Simulation summary

Crystal & Symmetry & Theory & Atomic volume [Å³ per atom] \\
\hline
La1 Si1 Zn1 & No. 22 & r2SCAN meta-GGA & 22.4 \\